Simulation summary

the gas-phase reaction TiCl3(SMe) → TiCl3 + SMe / a collision-limit estimate on ωB97M(2)//PBE0-D3(BJ) (remark: not checked against measurements) / upper limit of log10 k∞ (k∞ in s⁻¹) at 200 °C -12.2 / upper limit of log10 k∞ (k∞ in s⁻¹) at 300 °C -7.0 / upper limit of log10 k∞ (k∞ in s⁻¹) at 400 °C -3.4
the gas-phase reaction AlMe2(NMe2) → AlMe(NMe2) + Me / a collision-limit estimate on r²SCAN-D4//PBE0-D3(BJ) (remark: not checked against measurements) / upper limit of log10 k∞ (k∞ in s⁻¹) at 200 °C -17.3 / upper limit of log10 k∞ (k∞ in s⁻¹) at 300 °C -11.1 / upper limit of log10 k∞ (k∞ in s⁻¹) at 400 °C -6.7
the gas-phase reaction YCl3(PMe3) → YCl3 + PMe3 / a collision-limit estimate on CCSD(T)//PBE0-D3(BJ) (remark: not checked against measurements) / upper limit of log10 k∞ (k∞ in s⁻¹) at 200 °C 2.4 / upper limit of log10 k∞ (k∞ in s⁻¹) at 300 °C 5.2 / upper limit of log10 k∞ (k∞ in s⁻¹) at 400 °C 7.1
the gas-phase reaction MoF3 → MoF2 + F / a collision-limit estimate on CCSD(T)//PBE0-D3(BJ) (remark: not checked against measurements) / upper limit of log10 k∞ (k∞ in s⁻¹) at 200 °C -40.3 / upper limit of log10 k∞ (k∞ in s⁻¹) at 300 °C -30.3 / upper limit of log10 k∞ (k∞ in s⁻¹) at 400 °C -23.3